* Ti-substituted hexagonal MoSi2(10-11) (one Mo site, 1.2 Å below the Si-terminated surface): RPBE on rescaled rev-vdW-DF2 geometries (remark: the same calculation in rev-vdW-DF2 missed its lab check on pure metals) substitution energy (Ti taken from solid Ti, Mo returned to solid Mo) -0.14 eV, segregation energy (from the like site 4.6 Å deep, negative if this site is favored) 0.08 eV